r2SCAN+rVV10 gives C₆H₉Cl₃O₃ (space group #4) a C 2p orbital occupancy per atom of 2.6, an occupied C 2p band center relative to the valence band maximum of -4.17 eV, a H 1s orbital occupancy per atom of 0.7, an occupied H 1s band center relative to the valence band maximum of -4.22 eV, an O 2p orbital occupancy per atom of 4.5 and an occupied O 2p band center relative to the valence band maximum of -2.99 eV.
r²SCAN predicts that pyrite-type PdAs₂ has a Pd 4d orbital occupancy per atom of 8.9, a Pd 4d-band center vs. E_F (occupied states) of -4.09 eV, an As 4s orbital occupancy per atom of 1.7, an As 4s-band center vs. E_F (occupied states) of -11.00 eV, an As 4p orbital occupancy per atom of 3.4 and an As 4p-band center vs. E_F (occupied states) of -3.43 eV.
r²SCAN gives ScTiGa₂ (space group #123) a Sc 3d orbital occupancy per atom of 2.0, a Sc 3d-band center vs. E_F (occupied states) of -1.76 eV, a Ti 3d orbital occupancy per atom of 2.9, a Ti 3d-band center vs. E_F (occupied states) of -1.45 eV, a Ga 4s orbital occupancy per atom of 1.1 and a Ga 4s-band center vs. E_F (occupied states) of -6.76 eV.
r²SCAN predicts that Ni₂RhIr₃ (space group #15) has a Ni 3d orbital occupancy per atom of 8.8, a Ni 3d-band center vs. E_F (occupied states) of -1.98 eV, a Rh 4d orbital occupancy per atom of 8.2, a Rh 4d-band center vs. E_F (occupied states) of -3.29 eV, an Ir 5d orbital occupancy per atom of 7.9 and an Ir 5d-band center vs. E_F (occupied states) of -3.89 eV.
r²SCAN gives Ca2Pd5Zn2In (space group P4/mbm) an In 5p orbital occupancy per atom of 2.4 and an In 5p-band center vs. E_F (occupied states) of -2.54 eV.
r2SCAN+rVV10 predicts that Ba2TaAs3 (space group Cmcm) has an As 4p orbital occupancy per atom of 4.1 and an As 4p-band center vs. E_F (occupied states) of -2.92 eV.
r²SCAN predicts that Cu₂MnCr₃Se₈ (space group #166) has a Cu 3d orbital occupancy per atom of 9.7, a Cu 3d-band center vs. E_F (occupied states) of -2.30 eV, a Mn 3d orbital occupancy per atom of 5.3, a Mn 3d-band center vs. E_F (occupied states) of -3.53 eV, a Cr 3d orbital occupancy per atom of 4.8 and a Cr 3d-band center vs. E_F (occupied states) of -2.21 eV.
r²SCAN gives K₂TlYO₄ (space group #10) an Y 4d orbital occupancy per atom of 1.2, an occupied Y 4d band center relative to the valence band maximum of -1.86 eV, an O 2p orbital occupancy per atom of 5.0 and an occupied O 2p band center relative to the valence band maximum of -1.20 eV.
r²SCAN gives Rb2Al2Si3O10 (space group Fdd2) a Rb 4p orbital occupancy per atom of 6.0, an occupied Rb 4p band center relative to the valence band maximum of -8.56 eV, an Al 3p orbital occupancy per atom of 0.7, an occupied Al 3p band center relative to the valence band maximum of -3.33 eV, a Si 3p orbital occupancy per atom of 0.9 and an occupied Si 3p band center relative to the valence band maximum of -4.00 eV.
r²SCAN gives NaMg₃(HAsO₄)₂(AsO₄) (space group #15) an O 2p orbital occupancy per atom of 5.1 and an occupied O 2p band center relative to the valence band maximum of -2.29 eV.
r²SCAN gives Sc₄Mo₂Si₃C₃ (space group #15) a C 2p orbital occupancy per atom of 3.3 and a C 2p-band center vs. E_F (occupied states) of -3.49 eV.
r²SCAN predicts that BiCd₂O₂(PO₄) (space group #36) has a Bi 6s orbital occupancy per atom of 1.7, an occupied Bi 6s band center relative to the valence band maximum of -7.87 eV, a Bi 6p orbital occupancy per atom of 1.4, an occupied Bi 6p band center relative to the valence band maximum of -2.98 eV, a Cd 4d orbital occupancy per atom of 9.9 and an occupied Cd 4d band center relative to the valence band maximum of -6.53 eV.
r²SCAN predicts that TlPb4Sb3O13 (space group R3m) has a Pb 6p orbital occupancy per atom of 1.0, an occupied Pb 6p band center relative to the valence band maximum of -2.92 eV, a Sb 5s orbital occupancy per atom of 0.7, an occupied Sb 5s band center relative to the valence band maximum of -8.24 eV, a Sb 5p orbital occupancy per atom of 1.1 and an occupied Sb 5p band center relative to the valence band maximum of -4.84 eV.
r2SCAN+rVV10 gives ordered C₂NSBr₀.₅Cl₀.₅ (space group #62) a Br 4p orbital occupancy per atom of 4.9, an occupied Br 4p band center relative to the valence band maximum of -3.25 eV, a Cl 3p orbital occupancy per atom of 5.0 and an occupied Cl 3p band center relative to the valence band maximum of -4.08 eV.
r2SCAN+rVV10 predicts that Na₂PtI₆ (space group #148) has a Pt 5d orbital occupancy per atom of 8.7, an occupied Pt 5d band center relative to the valence band maximum of -3.49 eV, an I 5p orbital occupancy per atom of 5.3 and an occupied I 5p band center relative to the valence band maximum of -1.63 eV.
r2SCAN+rVV10 gives Sr₈As₅S (space group #82) an As 4s orbital occupancy per atom of 1.8, an As 4s-band center vs. E_F (occupied states) of -9.03 eV, an As 4p orbital occupancy per atom of 4.9, an As 4p-band center vs. E_F (occupied states) of -0.91 eV, a S 3p orbital occupancy per atom of 5.4 and a S 3p-band center vs. E_F (occupied states) of -2.68 eV.
r2SCAN+rVV10 gives RbAl₂Br₈ (space group #12) a Rb 4p orbital occupancy per atom of 6.0, a Rb 4p-band center vs. E_F (occupied states) of -9.50 eV, an Al 3p orbital occupancy per atom of 1.6, a Br 4p orbital occupancy per atom of 5.4 and a Br 4p-band center vs. E_F (occupied states) of -1.61 eV.
r2SCAN+rVV10 predicts that C₂₀H₁₀F₄I₂N₄ (space group #2) has an I 5p orbital occupancy per atom of 4.8, an occupied I 5p band center relative to the valence band maximum of -1.71 eV, a F 2p orbital occupancy per atom of 5.2 and an occupied F 2p band center relative to the valence band maximum of -6.33 eV.
r2SCAN+rVV10 predicts that Ba7Bi2AsO2 (space group I4/mmm) has a Ba 5p orbital occupancy per atom of 5.9, a Ba 5p-band center vs. E_F (occupied states) of -14.77 eV, a Bi 6s orbital occupancy per atom of 1.8, a Bi 6s-band center vs. E_F (occupied states) of -10.76 eV, a Bi 6p orbital occupancy per atom of 4.8 and a Bi 6p-band center vs. E_F (occupied states) of -2.26 eV.
r2SCAN+rVV10 predicts that MgBrCl (space group #11) has a Br 4p orbital occupancy per atom of 5.7, an occupied Br 4p band center relative to the valence band maximum of -1.34 eV, a Cl 3p orbital occupancy per atom of 5.7 and an occupied Cl 3p band center relative to the valence band maximum of -2.18 eV.
r²SCAN predicts that MgIn₂Sn₆ (space group #12) has an In 5s orbital occupancy per atom of 1.1, an In 5s-band center vs. E_F (occupied states) of -6.09 eV, an In 5p orbital occupancy per atom of 1.9, an In 5p-band center vs. E_F (occupied states) of -3.32 eV, a Sn 5s orbital occupancy per atom of 1.4 and a Sn 5s-band center vs. E_F (occupied states) of -7.69 eV.
r2SCAN+rVV10 predicts that FrMg₄P₃ (space group #123) has a P 3p orbital occupancy per atom of 5.0 and an occupied P 3p band center relative to the valence band maximum of -1.58 eV.
r²SCAN gives MnFe₃Al₂ (space group #65) a Mn 3d orbital occupancy per atom of 5.8, a Mn 3d-band center vs. E_F (occupied states) of -2.26 eV, a Fe 3d orbital occupancy per atom of 6.8, a Fe 3d-band center vs. E_F (occupied states) of -2.61 eV, an Al 3p orbital occupancy per atom of 2.5 and an Al 3p-band center vs. E_F (occupied states) of -3.96 eV.
r²SCAN gives BaAu2Zn5 (space group Immm) a Ba 5p orbital occupancy per atom of 6.0, a Ba 5p-band center vs. E_F (occupied states) of -13.43 eV, an Au 5d orbital occupancy per atom of 9.8, an Au 5d-band center vs. E_F (occupied states) of -4.95 eV, a Zn 3d orbital occupancy per atom of 10 and a Zn 3d-band center vs. E_F (occupied states) of -7.43 eV.